{"formula": "CsCd2PCl2", "sg": "P-4m2", "xc": "r2SCAN", "net magnetic moment [μB per atom]": 0.00}
{"formula": "Cu3Mg4ZrO12", "sg": "Im-3", "xc": "r2SCAN", "formation energy [eV per atom]": -1.71}
{"formula": "hexagonal CsZnAs", "sg": "P63/mmc", "case": "element: Cs", "xc": "PBEsol, harmonic", "lowest optical phonon at Γ (negative if imaginary) by PBEsol [cm⁻¹]": 41, "highest phonon at Γ without the LO shift by PBEsol [cm⁻¹]": 233, "lowest phonon among the waves that double the cell (negative if imaginary) by PBEsol [cm⁻¹]": 23, "most imaginary phonon (negative, or 0 if there is none) by PBEsol [cm⁻¹]": 0, "top of the phonon spectrum by PBEsol [cm⁻¹]": 252, "mean phonon frequency by PBEsol [cm⁻¹]": 111}
{"formula": "elpasolite Rb2NaYF6", "sg": "Fm-3m", "xc": "HSE06", "theoretical least direct gap [eV]": 8.84}